DFT results

1. Al2Cd (I4/mmm), (100) surface, 7.6 Å film: GGA-PBE average nearest-neighbour interatomic distance 2.841 Å, geometric slab thickness excluding atomic radii 6.383 Å, shortest interatomic distance 2.765 Å